{"formula": "Ba2MnWO6", "sg": "I4/mmm", "xc": "r2SCAN", "remark": "not the ground state", "bulk modulus B0 [GPa]": 137}
{"formula": "tetragonal ZnLuAlSe4", "sg": "I-4", "xc": "AM05", "V/N [A^3/atom]": 26.7}
{"formula": "orthorhombic Y2Fe2In", "sg": "Cmmm", "case": "+1.6% (010) biaxial strain, out-of-plane dimension fixed", "xc": "HSE06", "calculated band gap [eV]": 0.00}
{"formula": "cubic VFeCoGa", "sg": "F-43m", "case": "[001] axis strained uniaxially by -1.6%", "xc": "WC", "total magnetic moment per atom [Bohr magnetons per atom]": 0.24}
{"formula": "inverse spinel iron(II,III) oxide", "case": "applied [110]–[001] shear of +4.5%", "xc": "PBEsol", "D(E) averaged from about 0.4 eV below to about 0.4 eV above EF [states/eV per atom]": 0.507, "spin polarization around the Fermi energy [%]": -66.90, "maximum spin magnetic moment on a single atom [μB]": 3.534, "energy relative to the unstrained structure [meV per atom]": 3.928, "σ_shear [GPa]": 2.763, "experimental value": "unstrained Fe3O4 (Fd-3m): ordered moment = 4 μB (powder, for Fe, 298 K, A (tetrahedral) site, room temperature uncertain)"}
{"formula": "monoclinic InP3N4", "sg": "Cm", "xc": "AM05", "D(E) averaged from about 0.2 eV below to about 0.2 eV above EF [states/eV per atom]": 0.235}
{"formula": "tetragonal MnFe4Co2Ni", "sg": "I4/mmm", "xc": "PBEsol", "calculated band gap [eV]": 0.00}
{"formula": "trigonal SrCd2N2", "sg": "P-3m1", "xc": "PET-MAD-S 1.6 (machine-learned potential)", "bulk modulus B0 [GPa]": 95}